r²SCAN predicts that Ru8Ni2La10NaSi8O in Amm2 has an energy of formation of -0.87 eV per atom.
r2SCANh gives Li5TaMo5Se8 in P1 a calculated band gap of 1.83 eV.
an optimally tuned hybrid (PBE-based, with a spin-orbit correction) predicts that InLi3O3 in R-3 has a calculated excess of the least direct gap over the band gap, by the optimally tuned hybrid of 0.18 eV.
HSE06 gives Sn2Se3S in C2 a calculated least direct gap of 2.15 eV.
r²SCAN predicts that Mo6Y11Ba18SbO54 in P-1 has a density of 6.08 g/cm³, an energy above competing phases of 10 meV/atom and a cohesive energy of 6.15 eV/atom.
r2SCAN+rVV10 predicts that Cd2Ti2B3 in R-3m has an energy of formation of -0.74 eV per atom.
r2SCAN+rVV10, against HSE06's band edges gives Ge on As's site in Al8As6S3 in Cmc21 a dopant acceptor level above the valence-band top of 0.68 eV and a defect's deepest level, from the nearer band edge of 0.68 eV.
RPBE predicts that the (110) surface of Sr3SbO in Pm-3m has an adsorption energy of C by RPBE of 4.09 eV.
r²SCAN gives Sr3WO6 in P21/c a volume of 14.8 Å³ per atom.
r²SCAN predicts that the (221) facet of FeCo3N4 in P-43m has a surface energy of 1.49 J/m².
r²SCAN gives ZrIrBe in P-62m a density of 11.22 g/cm³, a cohesive energy of 6.38 eV/atom and a states at Fermi level of 0.457 per eV per atom.
r²SCAN gives AlAu2O2 in R-3m a bulk modulus of 179 GPa.
the study of adsorption in HSE06+D4 (starting from r2SCAN's structures) gives the (001) facet of Zr4CsO3N3 in P21/m an adsorption energy of CO by HSE06+D4 of -0.10 eV.
r²SCAN gives Pb2Cu5Ni10V3 in Amm2 an energy of formation of -0.11 eV per atom.
r²SCAN gives the (111) facet of Ni2EuAs2 in P4/nmm a surface energy of 0.98 J/m².
r²SCAN gives NaPr2RuO6 in P21/c a density of 6.38 g/cm³ and an energy above competing phases of -38 meV/atom.
band alignment in G0W0 (on r2SCAN's bands) predicts that the (0001) facet of Sr2CN2F2 in P-3m1 has an ionisation energy by G0W0 of 7.06 eV and an electron affinity by G0W0 of 0.63 eV.
r²SCAN gives WRu2Os in Cmcm a volume of 14.2 Å³ per atom.
the study of doping limits (r2SCAN+rVV10, against HSE06's band edges) predicts that Sr4As2O in I4/mmm has a n-type doping limit below the conduction-band bottom of -0.46 eV and a p-type doping limit above the valence-band top of -0.21 eV.
r2SCAN+rVV10 gives In6Al6SbAs11 in P1 a net moment of 0.00 μB per atom.
r²SCAN predicts that UB6O12 in R-3 has a density of 2.85 g/cm³, an energy above competing phases of 98 meV/atom and a cohesive energy of 6.64 eV/atom.
r²SCAN gives ZnRu2Co in P-6m2 a calculated band gap of 0.00 eV.
r²SCAN gives ZrTe in R-3m a density of 7.32 g/cm³, an energy above competing phases of 42 meV/atom, a cohesive energy of 4.98 eV/atom and a states at Fermi level of 0.18 per eV per atom.
BEEF-vdW, on RPBE's structures predicts that the (11-1) facet of Ti8ON3 in C2/m has an adsorption energy of H by BEEF-vdW of -1.34 eV.